Simulation summary

2H-MoTe2, Mo-site Pb, with the pure elements as reservoirs / r2SCAN+rVV10 with HSE06 band edges (remark: not checked against measurements) / formation energy with the Fermi level at midgap 3.78 eV / preferred defect charge q with the electron chemical potential at mid-gap 0.00 e
MgZnO2 (magnesium zinc oxide) (Pmc21), Mg-site Au, an ordered alloy, with the pure elements as reservoirs / rev-vdW-DF2 with HSE06 band edges (remark: not checked against measurements) / formation energy with the Fermi level at midgap 7.41 eV / preferred defect charge q with the electron chemical potential at mid-gap 0.00 e
B-Nb2O5 (C2/c), Ba on Nb's site, with the pure elements as reservoirs / r2SCAN with HSE06 band edges (remark: not converged with the cell's size; not checked against measurements) / formation energy with the Fermi level at midgap 6.26 eV / preferred defect charge q with the electron chemical potential at mid-gap -1 e
Mg3CdTe4 (magnesium cadmium telluride) (P-43m), Te-site Sb, an ordered alloy, with the pure elements as reservoirs / hybrid DFT (HSE06) (remark: not checked against measurements) / formation energy with the Fermi level at midgap 2.02 eV / preferred defect charge q with the electron chemical potential at mid-gap -1 e / formation energy E_f of the defect with charge +3 for a Fermi level at the top of the valence band 1.61 eV / formation energy E_f of the defect with charge +2 for a Fermi level at the top of the valence band 1.74 eV / formation energy E_f of the defect with charge +1 for a Fermi level at the top of the valence band 1.92 eV / formation energy E_f of the defect with charge 0 for a Fermi level at the top of the valence band 2.48 eV
MgZn3Se4 (P-43m), Li on Mg's site, an ordered alloy, with the pure elements as reservoirs / hybrid DFT (HSE06) (remark: a lower state may be missing; not checked against measurements) / formation energy with the Fermi level at midgap 0.83 eV / preferred defect charge q with the electron chemical potential at mid-gap -1 e / formation energy E_f of the defect with charge -1 for a Fermi level at the top of the valence band 2.15 eV
2H-MoSe2, Mo-site vanadium, with the pure elements as reservoirs / hybrid DFT (HSE06) (remark: a hybrid suits this metal reservoir poorly; not checked against measurements) / formation energy with the Fermi level at midgap -0.42 eV / preferred defect charge q with the electron chemical potential at mid-gap -1 e / formation energy E_f of the defect with charge -1 for a Fermi level at the top of the valence band 0.29 eV
stibnite S3Sb2, Sb-site Sc, on the 4c site with 5 S neighbours at a mean 2.70 Å, with the pure elements as reservoirs / rev-vdW-DF2 with HSE06 band edges (remark: not checked against measurements) / formation energy with the Fermi level at midgap -3.66 eV / preferred defect charge q with the electron chemical potential at mid-gap 0.00 e
Zn2SnO4 (P4122), Sc on Zn's site, on the 4a site with 6 O neighbours at a mean 2.13 Å, with the pure elements as reservoirs / hybrid DFT (HSE06) (remark: a hybrid suits this metal reservoir poorly; not checked against measurements) / formation energy with the Fermi level at midgap -6.07 eV / preferred defect charge q with the electron chemical potential at mid-gap 1 e / formation energy E_f of the defect with charge +1 for a Fermi level at the top of the valence band -7.72 eV
hexagonal La2O3, La-site B, with the pure elements as reservoirs / rev-vdW-DF2 with HSE06 band edges (remark: not checked against measurements) / formation energy with the Fermi level at midgap 4.06 eV / preferred defect charge q with the electron chemical potential at mid-gap 0.00 e
GaAlSb2 (gallium aluminum antimonide) (P-4m2), interstitial Ni, an ordered alloy, with the pure elements as reservoirs / rev-vdW-DF2 with HSE06 band edges (remark: a lower state may be missing; not checked against measurements) / formation energy with the Fermi level at midgap 1.17 eV / preferred defect charge q with the electron chemical potential at mid-gap 0.00 e
HfZrO4 (P-1), Be on Zr's site, an ordered alloy, with the pure elements as reservoirs / r2SCAN with HSE06 band edges (remark: not checked against measurements) / formation energy with the Fermi level at midgap 5.79 eV / preferred defect charge q with the electron chemical potential at mid-gap -2 e
alpha-As2Se3, As-site Nb, on the 4e site with 3 Se neighbours at a mean 2.43 Å, with the pure elements as reservoirs / rev-vdW-DF2 with HSE06 band edges (remark: not checked against measurements) / formation energy with the Fermi level at midgap 0.12 eV / preferred defect charge q with the electron chemical potential at mid-gap 1 e